Simulation summary

According to DFT-LDA, RbIBr2 (R-3m, No. 166) (uniaxial strain ε = -1.2% along [0001]) has a volume per atom of 48.9 Å3/atom.